Computed values

We ran optB88-vdW//rev-vdW-DF2 on the reaction Mo((CH3)3CN)2(N(CH3)2)2* → Mo((CH3)3CN)(N(CH3)2)2* + (CH3)3CN* on Mo(321) precovered with 3.0 N(CH3)2 per nm² (1.67 nm² cell) (remark: the same calculation in rev-vdW-DF2 missed its lab check on clean surfaces' barriers; the saddle has no imaginary mode on a rigid slab; it binds differently on the clean surface; the clean surface's value is doubtful) and found that its TS energy shift, covered minus clean surface, gas-referenced is 5.17 eV.